Relaxed structures from a DFT study of the aqueous cleavage of the Ge-O bond of Ge(OH)3-OSiH3 (a cluster model of SiGe's oxide) by HF2⁻; no further explicit waters

They can include metastable forms and fragments. Learned potentials proposed many of the starting structures.

The reactants' complex (2 F, 1 Ge, 7 H, 4 O and 1 Si atoms, charge -1, singlet), relaxed in B3LYP-D4 in a continuum of water:
15
pbc="F F F"
O 0.61 0.339 -2.011
Ge 0.849 -0.535 -0.495
O 1.253 0.501 0.882
O 2.097 -1.772 -0.714
O -0.597 -1.493 -0.124
Si -1.633 -1.618 1.157
F 0.068 2.856 0.665
F -0.505 2.697 -1.541
H 0.171 1.22 -1.877
H 0.811 1.391 0.837
H 2.964 -1.393 -0.935
H -0.911 -2.056 2.377
H -2.291 -0.316 1.427
H -2.654 -2.627 0.791
H -0.233 2.806 -0.438

The products' complex (2 F, 1 Ge, 7 H, 4 O and 1 Si atoms, charge -1, singlet), relaxed in B3LYP-D4 in a continuum of water:
15
pbc="F F F"
O 1.739 2.277 -1.231
Ge 1.306 0.625 -0.666
O 2.069 -0.074 0.806
O 0.059 -0.332 -1.567
O -1.871 -1.428 -0.052
Si -2.208 -0.805 1.438
F 2.648 -0.067 -1.751
F -0.067 1.28 0.386
H 1.15 2.926 -0.815
H 2.886 -0.535 0.559
H 0.481 -0.919 -2.215
H -2.771 0.567 1.368
H -3.236 -1.705 2.017
H -1.023 -0.8 2.332
H -1.16 -1.013 -0.607

An intermediate (2 F, 1 Ge, 7 H, 4 O and 1 Si atoms, charge -1, singlet), relaxed in B3LYP-D4 in a continuum of water:
15
pbc="F F F"
O 0.383 -1.055 2.141
Ge 0.117 -0.697 0.394
O 0.029 -2.021 -0.828
O 1.977 -0.506 0.127
O -0.096 1.005 -0.145
Si -1.459 1.919 -0.291
F -1.75 -0.837 0.663
F 2.819 0.368 -1.959
H -0.472 -1.217 2.57
H -0.886 -2.338 -0.894
H 2.454 -0.01 -1.083
H -2.416 1.348 -1.27
H -2.148 2.11 1.01
H -1.015 3.246 -0.787
H 2.46 -1.315 0.353
